- α-quartz O₂Si (P3₂21, trigonal), As_Si-V_Si, charge 0, spin 1/2, about C1 symmetry, nucleus: O with 2 Si at 1.67 Å, part of the defect, 2.88 Å from the atom with the most spin: PBEsol on HSE06 geometries isotropic ¹⁷O HFCC 0.59 MHz, ¹⁷O anisotropic HFCC A_aniso (A∥ = A_iso + 2A_aniso) -0.33 MHz, ¹⁷O quadrupolar coupling constant C_Q -7.57 MHz, atomic spin population (Voronoi partitioning) -0.001 electrons
- polar orthorhombic HfO₂ (Pca2₁, orthorhombic), Al_Hf, charge +1, spin 1, about C1 symmetry, nucleus: O with 3 Hf at 2.02 to 2.20 Å, 2.65 Å from the atom with the most spin: PBEsol on HSE06 geometries (remark: a lower, rearranged state exists; the electron may be partly the host's own) isotropic ¹⁷O HFCC -3.02 MHz, ¹⁷O anisotropic HFCC A_aniso (A∥ = A_iso + 2A_aniso) -6.35 MHz, ¹⁷O quadrupolar coupling constant C_Q 1.63 MHz, atomic spin population (Voronoi partitioning) 0.086 electrons